Simulation summary

MS0 run on tetragonal strontium hafnate finished: volume = 14 Å³ per atom